Computed values

| compound | case | functional | remark | result |
|---|---|---|---|---|
| N-substituted GaSb (F-43m, 3.12% N occupancy on the Sb site, 5.5×10²⁰ cm⁻³) | non-SOC calculation, ordered array of charge-neutral dopants, undoped r2SCAN+rVV10 cell parameters | TASK on r2SCAN geometries | not checked against measurements; the conduction band edge is ill-defined | energy shift on doping of the lowest component of the split conduction band minimum -0.905 eV; lowest-sublevel spectral weight of the split conduction band minimum (CBM) 40 %; ΔE of the second-lowest split CBM level (doped minus undoped) 0.191 eV; CB-edge spectral weight in the 2nd-lowest split level 44 %; shift ΔE of the third-lowest CBM-derived level upon doping 1.276 eV; spectral weight of the third-lowest CBM-derived level 8 % |
| 4H-SiC (P63mc) with Cd on 1.56% of the C sites (7.6×10²⁰ cm⁻³) | periodic array of neutral dopants, site beside 4 Si (hexagonal), at the undoped r2SCAN lattice, site symmetry 3m, no spin-orbit coupling | LAK on r2SCAN geometries | not checked against measurements | spin-down (minority) shift on doping of the lowest branch of the split conduction band edge -0.045 eV; minority-spin spectral weight of the lowest CBM sublevel 18 %; ΔE$_{CBM}$ (doped − undoped, 2nd-lowest sublevel, minority spin) 0.081 eV; spectral weight of the next-to-lowest minority-spin level formed by the splitting of the bottom of the conduction band 71 % |
| Si (Fd-3m) with Ti on 1.56% of the Si sites (7.7×10²⁰ cm⁻³) | periodic array of neutral dopants, at the undoped r2SCAN lattice, no spin-orbit coupling | TASK on r2SCAN geometries | not checked against measurements | energy shift on doping of the lowest component of the split conduction band minimum -0.130 eV; lowest-sublevel spectral weight of the split conduction band minimum (CBM) 57 %; ΔE of the second-lowest split CBM level (doped minus undoped) 0.167 eV; CB-edge spectral weight in the 2nd-lowest split level 18 %; shift ΔE of the third-lowest CBM-derived level upon doping 0.343 eV; spectral weight of the third-lowest CBM-derived level 13 % |
| 2H-MoS2 (P63/mmc) with I on 6.25% of the S sites (2.3×10²¹ cm⁻³) | bulk layered crystal, periodic array of neutral dopants, at the undoped r2SCAN+rVV10 lattice, no spin-orbit coupling | LAK on r2SCAN+rVV10 geometries | not checked against measurements | energy shift on doping of the lowest component of the split conduction band minimum -0.470 eV; lowest-sublevel spectral weight of the split conduction band minimum (CBM) 26 %; ΔE of the second-lowest split CBM level (doped minus undoped) -0.119 eV; CB-edge spectral weight in the 2nd-lowest split level 54 % |
| cubic BN (F-43m) doped with Se on 1.56% of the N sites (1.3×10²¹ cm⁻³) | regularly spaced neutral dopants, constrained to the pristine r2SCAN cell, no SO coupling | HSE06 on r2SCAN geometries | not checked against measurements | energy shift on doping of the lowest component of the split conduction band minimum -0.330 eV; lowest-sublevel spectral weight of the split conduction band minimum (CBM) 32 %; ΔE of the second-lowest split CBM level (doped minus undoped) -0.115 eV; CB-edge spectral weight in the 2nd-lowest split level 66 % |
| cubic SrTiO$_{3}$ (Pm-3m) doped with Mo on 3.7% of the Ti sites (6.2×10²⁰ cm⁻³) | periodic array of neutral dopants, at the undoped r2SCAN lattice, site symmetry 4/mmm, no spin-orbit coupling | r2SCAN meta-GGA | not checked against measurements; another form is close in energy, and other methods may prefer it; its carriers are neither clearly free nor bound; the conduction band edge is ill-defined | doping-induced shift of the lowest sublevel of the split conduction band edge (majority spin) -0.534 eV; majority-spin spectral weight of the lowest CBM sublevel 21 %; change in energy on doping of the second-lowest component of the split majority-spin conduction band edge -0.268 eV; second-lowest split CB-edge level spectral weight, majority spin 15 %; majority-spin shift of the third-lowest conduction-band-edge sublevel upon doping 0.048 eV; spectral weight of level 3 (third-lowest in energy) of the split conduction band edge, majority spin 58 % |
| α-Ga$_{2}$O$_{3}$:Ce (R-3c) with Ce_Ga on 6.25% of Ga sites, 2.6×10²¹ cm⁻³ | regularly spaced neutral dopants, constrained to the pristine r2SCAN cell, no SO coupling | TASK on r2SCAN geometries | not checked against measurements; dopant states pin the Fermi level, so the carrier count is an estimate | doping-induced shift of the lowest sublevel of the split conduction band edge (majority spin) 0.211 eV; majority-spin spectral weight of the lowest CBM sublevel 78 %; change in energy on doping of the second-lowest component of the split majority-spin conduction band edge 0.467 eV; second-lowest split CB-edge level spectral weight, majority spin 8 % |
| hexagonal SiC (4H, P6₃mc) containing 7.6×10²⁰ Tl atoms/cm³ in place of 1.56% of the C atoms | neutral dopants periodically arranged on hexagonal sites (4 Si neighbors, symmetry 3m), undoped lattice constants from r2SCAN, SOC omitted | TASK on r2SCAN geometries | not checked against measurements; another form is close in energy, and other methods may prefer it | spin-down (minority) shift on doping of the lowest branch of the split conduction band edge -0.169 eV; minority-spin spectral weight of the lowest CBM sublevel 23 %; ΔE$_{CBM}$ (doped − undoped, 2nd-lowest sublevel, minority spin) 0.076 eV; spectral weight of the next-to-lowest minority-spin level formed by the splitting of the bottom of the conduction band 70 % |
| HfS2 (P-3m1) with Br on 2.08% of the S sites (6.2×10²⁰ cm⁻³) | bulk layered crystal, periodic array of neutral dopants, at the undoped r2SCAN+rVV10 lattice, no spin-orbit coupling | LAK on r2SCAN+rVV10 geometries | not checked against measurements | energy shift on doping of the lowest component of the split conduction band minimum -0.067 eV; lowest-sublevel spectral weight of the split conduction band minimum (CBM) 27 %; ΔE of the second-lowest split CBM level (doped minus undoped) -0.010 eV; CB-edge spectral weight in the 2nd-lowest split level 63 %; shift ΔE of the third-lowest CBM-derived level upon doping 0.130 eV; spectral weight of the third-lowest CBM-derived level 9 % |
| heavily doped InGaZnO$_{4}$ (R3m) in which 1.4×10²¹ phosphorus atoms per cm³ replace 11.1% of the zinc atoms | crystalline, Ga and Zn in distinct layers, ordered neutral dopants, lattice constants fixed at pristine r2SCAN values, dopant site symmetry m, SOC neglected | r2SCAN meta-GGA | not checked against measurements; the host is distorted throughout the cell; another form is close in energy, and other methods may prefer it | energy shift on doping of the lowest component of the split conduction band minimum -0.780 eV; lowest-sublevel spectral weight of the split conduction band minimum (CBM) 37 %; ΔE of the second-lowest split CBM level (doped minus undoped) 0.351 eV; CB-edge spectral weight in the 2nd-lowest split level 57 % |
| SiGe (F-43m) with Se on 1.56% of the Ge sites (3.7×10²⁰ cm⁻³) | ordered alloy, periodic array of neutral dopants, at the undoped r2SCAN lattice, no spin-orbit coupling | HSE06 on r2SCAN geometries | not checked against measurements; its carriers are neither clearly free nor bound; the conduction band edge is ill-defined | energy shift on doping of the lowest component of the split conduction band minimum -0.276 eV; lowest-sublevel spectral weight of the split conduction band minimum (CBM) 38 %; ΔE of the second-lowest split CBM level (doped minus undoped) 0.039 eV; CB-edge spectral weight in the 2nd-lowest split level 36 %; shift ΔE of the third-lowest CBM-derived level upon doping 0.184 eV; spectral weight of the third-lowest CBM-derived level 25 % |
| Zn$_{2}$SnO$_{4}$ (P$_{4122}$) with Sb at 3.12% of the Zn positions and a dopant density of 7.7×10^20 cm^-3 | dopants: neutral and periodic, site neighbors: 4 O, lattice: undoped r2SCAN, site symmetry: 2, SOC: off | LAK on r2SCAN geometries | not checked against measurements | energy shift on doping of the lowest component of the split conduction band minimum -1.491 eV; lowest-sublevel spectral weight of the split conduction band minimum (CBM) 23 %; ΔE of the second-lowest split CBM level (doped minus undoped) 0.289 eV; CB-edge spectral weight in the 2nd-lowest split level 75 % |
| 2H-MoSe2 (P63/mmc) with Hf on 4.17% of the Mo sites (6.7×10²⁰ cm⁻³) | bulk layered crystal, periodic array of neutral dopants, at the undoped r2SCAN+rVV10 lattice, no spin-orbit coupling | LAK on r2SCAN+rVV10 geometries | not checked against measurements; its carriers are neither clearly free nor bound | energy shift on doping of the lowest component of the split conduction band minimum -0.009 eV; lowest-sublevel spectral weight of the split conduction band minimum (CBM) 41 %; ΔE of the second-lowest split CBM level (doped minus undoped) 0.082 eV; CB-edge spectral weight in the 2nd-lowest split level 54 % |
| MgZnO2 (Pmc21) with Hf on 12.5% of the Zn sites (2.6×10²¹ cm⁻³) | ordered alloy, periodic array of neutral dopants, at the undoped r2SCAN lattice, no spin-orbit coupling | HSE06 on r2SCAN geometries | not checked against measurements; the host is distorted throughout the cell; the conduction band edge is ill-defined | energy shift on doping of the lowest component of the split conduction band minimum -1.431 eV; lowest-sublevel spectral weight of the split conduction band minimum (CBM) 50 %; ΔE of the second-lowest split CBM level (doped minus undoped) 1.349 eV; CB-edge spectral weight in the 2nd-lowest split level 41 % |
| GaSb (F-43m) with S on 1.56% of the Sb sites (2.7×10²⁰ cm⁻³) | periodic array of neutral dopants, at the undoped r2SCAN+rVV10 lattice, no spin-orbit coupling | r2SCAN meta-GGA | not checked against measurements; the conduction band edge is ill-defined | energy shift on doping of the lowest component of the split conduction band minimum -0.311 eV; lowest-sublevel spectral weight of the split conduction band minimum (CBM) 45 %; ΔE of the second-lowest split CBM level (doped minus undoped) 0.090 eV; CB-edge spectral weight in the 2nd-lowest split level 47 % |
| Ge-substituted GaP (F-43m, Ga-site dopant fraction 6.25%, dopant concentration 1.5×10²¹ cm⁻³) | regularly spaced neutral dopants, constrained to the pristine r2SCAN cell, no SO coupling | r2SCAN meta-GGA | not checked against measurements | energy shift on doping of the lowest component of the split conduction band minimum -0.178 eV; lowest-sublevel spectral weight of the split conduction band minimum (CBM) 80 %; ΔE of the second-lowest split CBM level (doped minus undoped) 0.157 eV; CB-edge spectral weight in the 2nd-lowest split level 17 % |
| 2H-WSe$_{2}$ (P63/mmc) with a substitutional Ru_W density of 6.7×10²⁰ cm⁻³ (4.17% of the W sublattice) | no SOC, bulk layered, periodic neutral dopants at the undoped r2SCAN+rVV10 lattice constants, mm2 site | LAK on r2SCAN+rVV10 geometries | not checked against measurements; another form is close in energy, and other methods may prefer it | energy shift on doping of the lowest component of the split conduction band minimum -0.276 eV; lowest-sublevel spectral weight of the split conduction band minimum (CBM) 14 %; ΔE of the second-lowest split CBM level (doped minus undoped) -0.120 eV; CB-edge spectral weight in the 2nd-lowest split level 18 %; shift ΔE of the third-lowest CBM-derived level upon doping -0.007 eV; spectral weight of the third-lowest CBM-derived level 36 % |
| heavily carbon-doped GaAlAs$_{2}$ (P-4m2) with 12.5% aluminum-site substitution (1.4×10²¹ cm⁻³) | chemically ordered alloy, periodic neutral impurities, r2SCAN lattice of the undoped host, spin-orbit coupling neglected | LAK on r2SCAN geometries | not checked against measurements | doping-induced shift of the lowest sublevel of the split conduction band edge (majority spin) -0.122 eV; majority-spin spectral weight of the lowest CBM sublevel 88 %; change in energy on doping of the second-lowest component of the split majority-spin conduction band edge 0.868 eV; second-lowest split CB-edge level spectral weight, majority spin 9 % |
| Ge-substituted GaP (F-43m, 3.12% Ge occupancy on the Ga site, 7.7×10²⁰ cm⁻³) | regularly spaced neutral dopants, constrained to the pristine r2SCAN cell, no SO coupling | r2SCAN meta-GGA | not checked against measurements; its carriers are neither clearly free nor bound; the conduction band edge is ill-defined | energy shift on doping of the lowest component of the split conduction band minimum -0.143 eV; lowest-sublevel spectral weight of the split conduction band minimum (CBM) 59 %; ΔE of the second-lowest split CBM level (doped minus undoped) 0.029 eV; CB-edge spectral weight in the 2nd-lowest split level 33 % |
| 2H-MoSe$_{2}$ (P63/mmc) with a substitutional Cl_Se density of 6.7×10²⁰ cm⁻³ (2.08% of the Se sublattice) | bulk layered crystal, periodic neutral dopants, undoped r2SCAN+rVV10 lattice, site symmetry 3m, no SOC | TASK on r2SCAN+rVV10 geometries | not checked against measurements; another form is close in energy, and other methods may prefer it; its carriers are neither clearly free nor bound; the conduction band edge is ill-defined | doping-induced shift of the lowest sublevel of the split conduction band edge (majority spin) -0.244 eV; majority-spin spectral weight of the lowest CBM sublevel 17 %; change in energy on doping of the second-lowest component of the split majority-spin conduction band edge -0.058 eV; second-lowest split CB-edge level spectral weight, majority spin 25 %; majority-spin shift of the third-lowest conduction-band-edge sublevel upon doping -0.006 eV; spectral weight of level 3 (third-lowest in energy) of the split conduction band edge, majority spin 53 % |
| cubic In$_{2}$O$_{3}$ (Ia-3) doped with 1.9×10²¹ cm⁻³ Pb (6.25% of the In sites) | dopants: neutral and periodic, site neighbors: 6 O, lattice: undoped r2SCAN, site symmetry: 2, SOC: off | r2SCAN meta-GGA | not checked against measurements; another form is close in energy, and other methods may prefer it; its carriers are neither clearly free nor bound; the conduction band edge is ill-defined | doping-induced shift of the lowest sublevel of the split conduction band edge (majority spin) -0.482 eV; majority-spin spectral weight of the lowest CBM sublevel 85 %; change in energy on doping of the second-lowest component of the split majority-spin conduction band edge 1.629 eV; second-lowest split CB-edge level spectral weight, majority spin 14 % |
| SnO$_{2}$ (P42/mnm) doped on the Sn site at an atomic ratio Te/(Te+Sn) of 4.17% (1.1×10²¹ cm⁻³) | regularly spaced neutral dopants, constrained to the pristine r2SCAN cell, no SO coupling | LAK on r2SCAN geometries | not checked against measurements; the conduction band edge is ill-defined | energy shift on doping of the lowest component of the split conduction band minimum -1.001 eV; lowest-sublevel spectral weight of the split conduction band minimum (CBM) 49 %; ΔE of the second-lowest split CBM level (doped minus undoped) 0.695 eV; CB-edge spectral weight in the 2nd-lowest split level 49 % |
| 4H-SiC:Zn (P63mc, [Zn] = 1.3×10²¹ cm⁻³, 2.78% of Si sites) | neutral dopants periodically arranged on hexagonal sites (4 C neighbors, symmetry 3m), undoped lattice constants from r2SCAN, SOC omitted | LAK on r2SCAN geometries | not checked against measurements; another form is close in energy, and other methods may prefer it | spin-down (minority) shift on doping of the lowest branch of the split conduction band edge 0.078 eV; minority-spin spectral weight of the lowest CBM sublevel 76 %; ΔE$_{CBM}$ (doped − undoped, 2nd-lowest sublevel, minority spin) 0.321 eV; spectral weight of the next-to-lowest minority-spin level formed by the splitting of the bottom of the conduction band 21 % |